Computed values

Formula & Space group & Theory & Remark & Result \\
\hline
Ge/Ge$_{0.0625}$Si$_{0.9375}$ heterojunction, coherently strained to (001)-oriented Si$_{0.75}$Ge$_{0.25}$ & - & HSE06 + spin-orbit coupling & - & ΔE$_{c}$ (Ge0.0625Si0.9375 relative to Ge) -0.503 eV; ΔE$_{v}$ (Ge relative to Ge0.0625Si0.9375) 0.897 eV; theoretical bandgap of Ge 0.583 eV; theoretical bandgap of Ge0.0625Si0.9375 0.978 eV \\
Fm-3m HoTe(100) on Pm-3m BaSnO3(100) & - & r2SCAN+rVV10 & - & closest atomic contact across the interface 2.28 Å; interface dipole -1.17 eV \\
CuBS$_{2}$ (101) deposited on SrO (100) & - & r2SCAN+rVV10 with HSE06 band edges & - & ΔE$_{v}$ (CuBS$_{2}$ relative to SrO) 1.17 eV; ΔE$_{c}$ (CuBS$_{2}$ relative to SrO) -0.865 eV \\
MgO (100) deposited on BaF$_{2}$ (110) & - & r2SCAN+rVV10 with HSE06 band edges & - & ΔE$_{v}$ (MgO relative to BaF$_{2}$) 3.58 eV; ΔE$_{c}$ (MgO relative to BaF$_{2}$) 1.44 eV \\
Ti4Ga2N & P4/mmm & r2SCAN & - & B$_{0}$ 148 GPa \\
Sc$_{2}$Se$_{3}$ (001) deposited on Si (110) & - & r2SCAN+rVV10 with HSE06 band edges & - & ΔE$_{v}$ (Sc$_{2}$Se$_{3}$ relative to Si) -0.716 eV; ΔE$_{c}$ (Sc$_{2}$Se$_{3}$ relative to Si) -0.583 eV \\
Li$_{2}$O (111) deposited on 6H SiC (0001)B & - & r2SCAN+rVV10 with HSE06 band edges & - & ΔE$_{v}$ (Li$_{2}$O relative to SiC) -1.67 eV; ΔE$_{c}$ (Li$_{2}$O relative to SiC) 2.09 eV \\
Ga$_{0.8125}$In$_{0.1875}$As/GaAs heterojunction, coherently strained to (001)-oriented GaAs & - & HSE06 + spin-orbit coupling & - & ΔE$_{c}$ (GaAs relative to Ga0.8125In0.1875As) 0.193 eV; ΔE$_{v}$ (Ga0.8125In0.1875As relative to GaAs) 0.0769 eV; theoretical bandgap of Ga0.8125In0.1875As 1.03 eV; theoretical bandgap of GaAs 1.30 eV \\
MnF$_{2}$ (101) covered by Ti$_{3}$Al (10$\bar{1}$0) & - & r2SCAN+rVV10 & this method failed a lab check: work of separation & ideal work of separation (W$_{sep}$) 2.17 J/m2 \\
V deposited on GaP (110) & - & r2SCAN & - & interface energy per unit area -0.00524 J/m2 \\
InNbO$_{4}$ (110) covered by BaF$_{2}$ (110) & - & r2SCAN+rVV10 & - & ideal work of separation (W$_{sep}$) 0.626 J/m2; closest atomic contact across the interface 2.09 Å; interface dipole -1.82 eV \\
Sr$_{5}$Cd$_{3}$Sb$_{3}$F$_{7}$ & P4/nmm & derived from HSE06 and from an estimate of the branch point (r2SCAN+rVV10) & - & shifted charge neutrality level (CNL) above the VBM -0.68 eV \\